In-Ga-Zn oxide (amorphous, 1:2:1 metal atomic ratio), O atom (bonded to 3 Ga; 2.30 Å from the defect) at interstitial H (charge -1; as a hydroxyl; nearest metals Ga at 2.4 Å, In at 2.5 Å, Ga at 3.0 Å, In at 3.3 Å and Ga at 3.3 Å) by HSE06 on r2SCAN geometries (remark: such values missed their lab check; a learned potential made the glass; metals trap two of the electrons, and in HSE06 such forms are almost never as stable as charge +1; includes a lasting rearrangement of the glass) => ¹⁷O quadrupole coupling constant (C_Q) 6.27 MHz
amorphous In-Ga-Zn oxide (In:Ga:Zn = 3:2:1), O atom (bonded to 3 In and 1 Ga; 2.74 Å from the defect) at interstitial H (charge +1; as a hydroxyl; nearest metals Ga at 2.4 Å, In at 2.6 Å, Zn at 2.6 Å, Ga at 2.8 Å and In at 3.1 Å) by LAK on r2SCAN geometries (remark: such values missed their lab check; a learned potential made the glass) => ¹⁷O quadrupole coupling constant (C_Q) -2.24 MHz
In-Ga-Zn oxide (amorphous, 1:1:4 metal atomic ratio), O atom (bonded to 2 In and 1 Zn at 1.90 to 2.12 Å), melt-quench model no. 2, without defects by r2SCAN (remark: such values missed their lab check; a learned potential made the glass) => ¹⁷O quadrupole coupling constant (C_Q) 4.39 MHz, asymmetry parameter of the nuclear quadrupole interaction 0.48
reduced-density amorphous InGaZnO4 (ρ = 5.24 g cm⁻³), O atom (bonded to 2 Ga and 1 Zn; 2.84 Å from the defect) at interstitial H (charge -1; as a hydroxyl; nearest metals Zn at 2.6 Å, In at 2.7 Å, In at 2.7 Å, Ga at 3.0 Å and Ga at 3.3 Å) by r2SCAN (remark: such values missed their lab check; a learned potential made the glass; metals trap two of the electrons, and in HSE06 such forms are almost never as stable as charge +1; includes a lasting rearrangement of the glass) => ¹⁷O quadrupole coupling constant (C_Q) 5.25 MHz, asymmetry parameter of the nuclear quadrupole interaction 0.57
amorphous InZnO_x (In/Zn = 1/3), O atom (bonded to 2 In and 2 Zn at 1.97 to 2.24 Å), melt-quench model no. 4, without defects by r2SCAN with semicore states (remark: such values missed their lab check; a learned potential made the glass) => ¹⁷O quadrupole coupling constant (C_Q) -2.22 MHz
amorphous GaZnO_x (Ga/Zn = 5/1), O atom (bonded to 4 Ga at 1.90 to 2.17 Å), melt-quench model no. 1, without defects by r2SCAN with semicore states (remark: such values missed their lab check; a learned potential made the glass) => ¹⁷O quadrupole coupling constant (C_Q) 2.71 MHz
In-Ga-Zn oxide (amorphous, 3:1:2 metal atomic ratio), O atom (bonded to 1 In, 1 Ga and 1 Zn at 1.83 to 2.12 Å), melt-quench model no. 4, without defects by HSE06 on r2SCAN geometries (remark: such values missed their lab check; a learned potential made the glass) => ¹⁷O quadrupole coupling constant (C_Q) 5.09 MHz
In-Ga-Zn oxide (amorphous, 4:2:3 metal atomic ratio), O atom (bonded to 3 In and 1 Zn; 2.98 Å from the defect) at an O vacancy (charge 0; the missing O was bonded to 4 In; nearest metals In at 2.2 Å, In at 2.2 Å, In at 2.4 Å, In at 2.4 Å and In at 3.1 Å) by r2SCAN (remark: such values missed their lab check; a learned potential made the glass) => ¹⁷O quadrupole coupling constant (C_Q) 3.32 MHz, asymmetry parameter of the nuclear quadrupole interaction 0.75
amorphous In-Ga-Zn oxide (In:Ga:Zn = 2:1:1), O atom (bonded to 1 In and 3 Zn; to 1 In, 1 Ga and 2 Zn without the defect; 2.88 Å from the defect) at an O vacancy holding one H (charge -1; as H on metal; the missing O was bonded to 1 In, 1 Ga and 1 Zn; nearest metals Zn at 1.9 Å, In at 2.2 Å, Ga at 2.4 Å, Ga at 3.0 Å and Ga at 3.4 Å) by r2SCAN (remark: such values missed their lab check; a learned potential made the glass; metals trap two of the electrons, and in HSE06 such forms are almost never as stable as charge +1; includes a lasting rearrangement of the glass) => ¹⁷O quadrupole coupling constant (C_Q) 4.18 MHz, asymmetry parameter of the nuclear quadrupole interaction 0.60
In-Ga-Zn oxide (amorphous, 10:1:1 metal atomic ratio), O atom (bonded to 3 In and 1 Ga at 2.04 to 2.30 Å), melt-quench model no. 3, without defects by LAK on r2SCAN geometries (remark: such values missed their lab check; a learned potential made the glass) => ¹⁷O quadrupole coupling constant (C_Q) 0.54 MHz
amorphous In-Ga-Zn oxide (In:Ga:Zn = 5:1:3), O atom (bonded to 3 In and 1 Zn at 1.94 to 2.23 Å), defect-free, quenched sample 4 by r2SCAN (remark: such values missed their lab check; a learned potential made the glass) => ¹⁷O quadrupole coupling constant (C_Q) -2.09 MHz, asymmetry parameter of the nuclear quadrupole interaction 0.82
amorphous In-Ga-Zn oxide (In:Ga:Zn = 1:3:2), O atom (bonded to 1 In and 2 Ga; 3.04 Å from the defect) at an O vacancy holding one H (charge +1; as H on metal; the missing O was bonded to 3 Ga and 1 Zn; nearest metals Ga at 1.8 Å, Ga at 2.2 Å, Ga at 2.3 Å, Zn at 2.3 Å and Ga at 2.9 Å) by r2SCAN (remark: such values missed their lab check; a learned potential made the glass) => ¹⁷O quadrupole coupling constant (C_Q) 4.14 MHz, asymmetry parameter of the nuclear quadrupole interaction 0.40
amorphous InGaO_x (In/Ga = 1/1), O atom (bonded to 4 In at 2.09 to 2.31 Å), melt-quench model no. 3, without defects by r2SCAN (remark: such values missed their lab check; a learned potential made the glass; the sign means little, as η is near 1) => ¹⁷O quadrupole coupling constant (C_Q) 3.07 MHz, asymmetry parameter of the nuclear quadrupole interaction 0.93
amorphous InGaO_x (In/Ga = 1/5), O atom (bonded to 3 Ga; 3.94 Å from the defect) at interstitial H (charge +1; as a hydroxyl; nearest metals Ga at 2.3 Å, Ga at 2.4 Å, Ga at 2.5 Å, In at 3.1 Å and In at 3.2 Å) by r2SCAN (remark: such values missed their lab check; a learned potential made the glass) => ¹⁷O quadrupole coupling constant (C_Q) 4.93 MHz, asymmetry parameter of the nuclear quadrupole interaction 0.55
In-Ga-Zn oxide (amorphous, 2:1:2 metal atomic ratio), O atom (bonded to 2 In and 1 Zn; 2.76 Å from the defect) at interstitial H (charge -1; as H on metal; nearest metals Zn at 1.7 Å, Zn at 1.7 Å, In at 2.7 Å, In at 3.2 Å and Zn at 3.4 Å) by HSE06 on r2SCAN geometries (remark: such values missed their lab check; a learned potential made the glass; usually not the lowest form at this charge) => ¹⁷O quadrupole coupling constant (C_Q) 5.97 MHz
amorphous GaZnO_x (Ga/Zn = 2/1), O atom (bonded to 3 Ga; 3.12 Å from the defect) at an O vacancy holding one H (charge +1; as H on metal; the missing O was bonded to 3 Ga; nearest metals Ga at 1.8 Å, Ga at 2.0 Å, Ga at 2.3 Å, Ga at 3.3 Å and Zn at 3.4 Å) by LAK on r2SCAN geometries (remark: such values missed their lab check; a learned potential made the glass) => ¹⁷O quadrupole coupling constant (C_Q) 5.37 MHz